First-principles data

With PET-OMat-S+D3(BJ) (machine-learned potential), we obtain for a Se_Ga× center (next to 1 Ga and 3 Se) in ordered GaSe₀.₅S₀.₅ in P6₃mc (under -1.5% of biaxial strain in the (0001) plane, 32-atom cell, from the pure elements) a formation energy of 2.2 eV.
With AM05, we obtain for a neutral Al vacancy (site 2 of 3) in InAl5N6 in R3 (24-atom cell, from the pure elements) (remark: doubtful: it includes the strain energy of another functional's geometry) a formation energy of 9.8 eV.
Calculations on a neutral H interstitial in AlIn3O6 in R3 (40-atom cell, from the pure elements) with DFT-PBE yield a formation energy of 1.0 eV.
Calculations on a neutral C interstitial in Nb2AlC MAX phase in P63/mmc (32-atom cell, from the pure elements) with DFT-PBE yield a formation energy of 0.9 eV.
With DFT-PBE, we obtain for a Si_Ge× center (site 2 of 5) in Sn₂Ge₅Si₅ in P3m1 (36-atom cell, from the pure elements) a formation energy of 0.1 eV.
With MACE-MPA-0 (machine-learned potential), we obtain for a V_Y× center (site 2 of 2) in Y₄AsO₄Cl in P2/m (30-atom cell, from the pure elements) a formation energy of 5.2 eV.
Calculations on a V_Nb× center in NbWS₄ in Pmmn (24-atom cell, from the pure elements) with PBE+D3(BJ) yield a formation energy of 6.5 eV.
Calculations on a V_N× center (next to 3 Hf and 3 Zr) in HfZr₂N₃ in P3̄m1 (24-atom cell, from the pure elements) with PET-OMat-S (machine-learned potential) yield a formation energy of 3.5 eV.
Calculations on a Li_Nb× center in LiGeNbO₅ in Pnma (32-atom cell, from the pure elements) with DFT-PBEsol (remark: doubtful: it includes the strain energy of another functional's geometry) yield a formation energy of 12.3 eV.
Calculations on a V_Ga× center in wurtzite GaAs in P6₃mc (36-atom cell, As-rich) with DFT-PBEsol yield a formation energy of 2.5 eV.
With DFT-PBE, we obtain for a V_Nb× center in ordered Ta₀.₇₅Nb₀.₂₅C in Cmmm (32-atom cell, from the pure elements) a formation energy of 4.1 eV.
Calculations on a Cᵢ× center in Si₃C in P3m1 (36-atom cell, Si-rich) with MACE-MPA-0 (machine-learned potential) yield a formation energy of 0.4 eV.